{"compound": "cubic Ti₅Ca₃O₁₂", "space_group": "Ia3̄d, #230", "method": "r2SCAN", "formation energy per atom [eV/atom]": -3.35}
{"compound": "trigonal Hf₂ScC₃", "space_group": "P3̄m1, #164", "system": "(101̄2)-oriented surface", "method": "r2SCAN", "E_vac − EF [eV]": 4.51}
{"compound": "rhombohedral SnP₂Se₆", "space_group": "R3, #146", "method": "strained cells' levels (r²SCAN, without spin-orbit coupling)", "deformation potential E_def of the valence band [eV]": 1.5}
{"compound": "wurtzite-stannite FeCu₂SiSe₄", "method": "r2SCAN", "calculated density [g/cc]": 5.18, "E_hull (compound itself excluded from the hull) [meV atom⁻¹]": 27, "crystal binding energy relative to isolated atoms [eV/atom]": 3.77}